B3LYP-D4/C-PCM gives the neutral aqueous hydrolysis of SiH₃-Cl at the Si–Cl bond (3 further explicit waters, in pure water, associative path) (remark: this method missed its lab check) a ΔG(lower → upper point) at T = 25 °C using the barrier-determining pair from ωB97M-V of 24.8 kJ mol⁻¹.
B3LYP-D4/C-PCM predicts that the aqueous cleavage of the Si-O bond of Si(OH)2F-OSi(OH)3 (a cluster model of SiO2) by water (helped by acetic acid) (3 further explicit waters, etchant at 1 mol/L, associative path) (remark: this method missed its lab check) has a ΔG(lower → upper point) at T = 25 °C using the barrier-determining pair from ωB97M-V of 66.5 kJ mol⁻¹.